## TaO(AsO4) (Pnma)
HSE06 results
computed least direct gap: 4.76 eV
computed band gap with spin-orbit coupling: 4.70 eV
computed least direct gap with spin-orbit coupling: 4.70 eV

## Rb3Np2ZrS6 (C2/m, monoclinic)
HSE06 results
computed least direct gap: 0.31 eV

## Zn2V2O7 (P-1, triclinic)
HSE06 results
computed least direct gap: 3.80 eV
computed band gap with spin-orbit coupling: 3.67 eV

## KBaBiO4 (I4mm, tetragonal)
HSE06 results
computed least direct gap: 2.86 eV
computed band gap with spin-orbit coupling: 2.47 eV
computed least direct gap with spin-orbit coupling: 2.85 eV

## CsLi2Ca2Br7 (I4/mmm)
HSE06 results
computed least direct gap: 5.95 eV
computed band gap with spin-orbit coupling: 5.75 eV

## Hf3Pt3Sb4 (I-43d, cubic)
HSE06 results
computed least direct gap: 1.49 eV
computed band gap with spin-orbit coupling: 1.07 eV
computed least direct gap with spin-orbit coupling: 1.34 eV

## C14H8CuN8 (Cc, monoclinic)
HSE06 results
computed least direct gap: 3.67 eV

## Sr3ReH7 (P63/mmc)
HSE06 results
computed least direct gap: 1.82 eV
computed band gap with spin-orbit coupling: 1.50 eV
computed least direct gap with spin-orbit coupling: 1.69 eV

## Sr3NpZr2N6 (C2/m)
HSE06 results
computed least direct gap: 0.96 eV

## C13H8AgF3N4O3S2 (P-1)
r2SCAN+rVV10 results
computed least direct gap: 1.74 eV

## CsCoBr4 (I4122, tetragonal)
r2SCAN+U+rVV10 results
computed least direct gap: 1.37 eV

## YBi2FeO6 (R3, rhombohedral)
HSE06 results
computed least direct gap: 3.69 eV
computed band gap with spin-orbit coupling: 3.52 eV

## Cs2PaSe3 (Cmcm, orthorhombic)
r2SCAN+rVV10 results
computed least direct gap: 0.54 eV
computed band gap with spin-orbit coupling: 0.37 eV

## BaHCl3 (P21/c, monoclinic)
HSE06 results
computed least direct gap: 6.84 eV
computed band gap with spin-orbit coupling: 6.84 eV

## La2MgZrO6 (R-3)
HSE06 results
computed least direct gap: 6.08 eV
computed band gap with spin-orbit coupling: 6.05 eV

## MgNiP2O7 (C2, monoclinic)
HSE06 results
computed least direct gap: 5.71 eV